DFT results

the study of a defect in DD-RSH-CAM (with r2SCAN's lattice and size correction) gives As vacancy in CdGa4As4Se in R3m an acceptor charge transition level (CTL) of the defect above EV in DD-RSH-CAM of 1.20 eV, a depth of the deepest anion vacancy level from the nearest band edge (DD-RSH-CAM) of 0.26 eV and a donor ionisation energy EC − ED calculated with DD-RSH-CAM of 0.26 eV.